First-principles data

DD-r²SCANH gives Ra2AsI (space group #166) (uniaxial strain ε = -1% along [11-20]) a theoretical electronic band gap of 2.42 eV. r²SCAN0 gives In6P3AsSb2 (space group #156) a theoretical lowest direct bandgap of 0.687 eV. r²SCAN predicts that TiSiC2 (space group #160) ((0001) in-plane biaxial strain of +2%) has an energy relative to the unstrained structure of 11.76 meV/atom and an average in-plane stress (σxx + σyy)/2 (tensile > 0) of 7.785 GPa. GGA-PBEsol predicts that the Ba-Ca-La-Cu compound BaCaLa2Cu (space group #123) has a c33 of 51.49 GPa, a c44 of 13.27 GPa, an intraband plasma frequency ωp (isotropic average) of 2.594 eV, an in-plane Drude plasma frequency of 2.427 eV, a c-axis Drude plasma frequency of 2.899 eV and a (ρλ)_avg over directions of 21.46 10⁻¹⁶ Ω m². vdW-DF2 predicts that the Y-Ru-Ga compound YRuGa (space group #187) has a ΔEf of -0.49 eV/atom. In the lab, unstrained Fe3Si (Fm-3m) shows a band gap of 0 eV (metallic, no gap). HSE gives D03 triiron silicide (uniaxial strain ε = -1.2% along [110]) a theoretical electronic band gap of 0.00 eV. PBEsol on HSE06 bands + SOC predicts that SrGeTe2 (space group #166) has a mean mobility of electrons over crystal directions at room temperature of 93.64 cm²/Vs, an electron mobility perpendicular to the c axis at room temperature of 126.6 cm²/Vs and a mobility of electrons parallel to the c axis at room temperature of 27.79 cm²/Vs. r²SCAN predicts that gallium orthoniobate (space group #82) has a c33 of 52.21 GPa, a c44 of 16.27 GPa, a polycrystalline Poisson's ratio ν (Hill average) of 0.279, a vL (polycrystal) of 4.449 km s⁻¹, a speed of sound (shear waves, polycrystal) of 2.462 km s⁻¹ and an elastic Debye temperature θD of 279.5 K.